First-principles data

formula; space group; case; functional; remark; smallest-magnitude ¹¹⁹Sn A-tensor principal component [MHz]; principal ¹¹⁹Sn hyperfine coupling constant of intermediate magnitude [MHz]; A(¹¹⁹Sn) principal value (largest in magnitude) [MHz]
rutile O₂Sn; P4₂/mnm, #136; Fe on the Sn site, charge 0, spin 2, about D2h symmetry, nucleus: Sn with 6 O at 2.05 to 2.11 Å, 3.16 Å from the atom with the most spin, mean of 2 alike; hybrid DFT (HSE06); the isotropic part lacks core polarization; -59.0; -59.1; -66.9